Computed values

Formula	System	Functional	Remark	Average displacement of the anions with respect to the cations [angstrom]	Effective charge of an anion over its travel [e]
polar orthorhombic (Pca21) HfO2 with Gd on 6.25% of the cation sites and compensating vacancies on 1.56% of the O sites	(001) film at 0% biaxial strain, one quasi-random Hf30Gd2O63 cell, uniform polarization reversal with oxygen crossing the cation planes, through Pbcm	r2SCAN+rVV10	-	0.700	-2.04
polar orthorhombic (Pca21) Hf0.5Zr0.5O2 with Ba on 6.25% of the cation sites and Ta on 12.5% of the cation sites	stress-free, one quasi-random Hf13Zr13Ta4Ba2O64 cell, uniform polarization reversal with the polar and spacer layers swapping roles	r2SCAN+rVV10	-	0.539	-1.93
polar orthorhombic (Pca21) Hf$_{0.5}$Zr$_{0.5}$O$_{2}$ with Zn on 3.12% of the cation sites and compensating vacancies on 1.56% of the O sites	(001) epitaxial film, biaxial strain of 0%, alloy modelled by one Zr$_{16}$Hf$_{15}$ZnO$_{63}$ SQS, spatially uniform switching by oxygen transit through the metal planes, via Pbcm	r2SCAN+rVV10	-	0.705	-2.01
polar orthorhombic (Pca21) HfO2 with La on 3.12% of the cation sites and H on 1.56% of the anion sites	stress-free, one quasi-random Hf31LaO63H cell, uniform polarization reversal through the tetragonal structure	r2SCAN+rVV10	-	0.562	-1.91
polar orthorhombic (Pca21) HfO$_{2}$ with Mg on 3.12% of the cation sites and Nb on 6.25% of the cation sites	fully relaxed, one Hf$_{29}$Nb$_{2}$MgO$_{64}$ SQS, uniform switching through the tetragonal P4_2/nmc structure	r2SCAN+rVV10	-	0.566	-1.96
wurtzite AlN with Mg on 25% of the cation sites and Hf on 25% of the cation sites, with the dopants confined to every second basal plane	stress-free, Al24Mg12Hf12N48 cell, uniform polarization reversal through the layered hexagonal structure	r2SCAN+rVV10	-	1.147	-2.96
polar orthorhombic (Pca21) Hf$_{0.25}$Zr$_{0.75}$O$_{2}$ with Sc on 6.25% of the cation sites and compensating vacancies on 1.56% of the O sites	no applied stress, one quasirandom Zr$_{23}$Hf$_{7}$Sc$_{2}$O$_{63}$ supercell, single-domain homogeneous reversal, Pbcm-mediated, O crossing from one side of the cation planes to the other	r2SCAN+rVV10	-	0.706	-2.01
wurtzite GaN alloyed with Sr and Ge at 4.17% and 4.17% of the cation sites, respectively	zero stress, single Ga$_{44}$Sr$_{2}$Ge$_{2}$N$_{48}$ SQS, homogeneous polarization switching via the nonpolar h-BN-like phase	r2SCAN+rVV10	-	1.283	-2.97
polar orthorhombic (Pca21) HfO$_{2}$ with Sc on 3.12% of the cation sites and P on 3.12% of the cation sites	fully relaxed at zero stress, one Hf$_{30}$ScPO$_{64}$ special quasirandom structure, uniform switching path that exchanges the polar and spacer layers	r2SCAN+rVV10	-	0.520	-1.94
polar orthorhombic (Pca21) Hf0.5Zr0.5O2 with Sc on 6.25% of the cation sites and Cl on 3.12% of the anion sites	stress-free, one quasi-random Hf15Zr15Sc2O62Cl2 cell, uniform polarization reversal with oxygen crossing the cation planes, through Pbcm	r2SCAN+rVV10	-	0.673	-1.99
ZrO$_{2}$ in the polar orthorhombic Pca2_1 structure with Se substituted on 6.25% of the anion sites	Zr$_{32}$O$_{60}$Se$_{4}$ cell relaxed to zero stress, spatially uniform P reversal passing through the tetragonal configuration	r2SCAN+rVV10	the tetragonal structure is no minimum here, so the path may pass by others	0.687	-1.97
wurtzite ZnO alloyed with Be at 25% of the cation sites	(0001) thin film, in-plane biaxial strain +3%, one Zn$_{36}$Be$_{12}$O$_{48}$ quasirandom supercell, homogeneous ferroelectric switching along the path through the planar h-BN-like configuration	r2SCAN+rVV10	-	1.029	-2.07
polar orthorhombic (Pca21) HfO2 with Sc on 6.25% of the cation sites and compensating vacancies on 1.56% of the O sites	(001) film at 0% biaxial strain, one quasi-random Hf30Sc2O63 cell, uniform polarization reversal with oxygen crossing the cation planes, through Pbcm	r2SCAN+rVV10	-	0.699	-2.03
polar orthorhombic (Pca21) ZrO$_{2}$ with Be on 3.12% of the cation sites and compensating vacancies on 1.56% of the O sites	(001) film with ε$_{xx}$ = ε$_{yy}$ = 0% in the film plane, one Zr$_{31}$BeO$_{63}$ SQS supercell, all polar units switched together via the tetragonal phase	r2SCAN+rVV10	-	0.534	-1.98
polar orthorhombic (Pca21) Hf$_{0.5}$Zr$_{0.5}$O$_{2}$ with Tb on 18.8% of the cation sites and compensating vacancies on 4.69% of the O sites	no applied stress, one quasirandom Hf$_{13}$Zr$_{13}$Tb$_{6}$O$_{61}$ supercell, single-domain homogeneous reversal, Pbcm-mediated, O crossing from one side of the cation planes to the other	r2SCAN+rVV10	the polar phase is strongly distorted; a more distorted form of the stress-free polar phase is lower	0.816	-1.99
polar orthorhombic (Pca21) HfO$_{2}$ with La on 6.25% of the cation sites and compensating vacancies on 1.56% of the O sites	(001) layer under equibiaxial strain of -1%, one Hf$_{30}$La$_{2}$O$_{63}$ special quasi-random cell, domain-wall-free switching with interchange of spacer and polar sublayers	r2SCAN+rVV10	-	0.554	-1.98
Ti-alloyed polar Pca2₁ HfO$_{2}$ with Ti on 12.5% of cation sites	(001) layer under equibiaxial strain of 0%, one Hf$_{28}$Ti$_{4}$O$_{64}$ special quasi-random cell, domain-wall-free switching with interchange of spacer and polar sublayers	r2SCAN+rVV10	-	0.559	-1.96
polar orthorhombic (Pca21) Hf0.5Zr0.5O2 with Y on 12.5% of the cation sites and W on 6.25% of the cation sites	stress-free, one quasi-random Hf13Zr13Y4W2O64 cell, uniform polarization reversal through the tetragonal structure	r2SCAN+rVV10	-	0.539	-1.95
polar orthorhombic (Pca21) Hf0.5Zr0.5O2 with Ba on 3.12% of the cation sites and compensating vacancies on 1.56% of the O sites	(111) film at +3% biaxial strain, one quasi-random Zr16Hf15BaO63 cell, uniform polarization reversal with the polar and spacer layers swapping roles	r2SCAN+rVV10	-	0.465	-1.94
wurtzite GaN alloyed with Li and Ta at 8.33% and 8.33% of the cation sites, respectively	zero stress, single Ga$_{40}$Li$_{4}$Ta$_{4}$N$_{48}$ SQS, homogeneous polarization switching via the nonpolar h-BN-like phase	r2SCAN+rVV10	-	1.185	-2.99
wurtzite AlN with Fe on 4.17% of the cation sites	stress-free, one quasi-random Al46Fe2N48 cell, uniform polarization reversal through the layered hexagonal structure	r2SCAN+rVV10	-	1.180	-2.97
Ce-alloyed polar Pca2₁ HfO$_{2}$ with Ce on 12.5% of cation sites	(001) layer under equibiaxial strain of 0%, one Hf$_{28}$Ce$_{4}$O$_{64}$ special quasi-random cell, domain-wall-free switching with interchange of spacer and polar sublayers	r2SCAN+rVV10	-	0.538	-1.93
polar orthorhombic (Pca21) HfO2 with Er on 6.25% of the cation sites and compensating vacancies on 1.56% of the O sites	(111) film at -2% biaxial strain, one quasi-random Hf30Er2O63 cell, uniform polarization reversal through the tetragonal structure	r2SCAN+rVV10	-	0.560	-1.95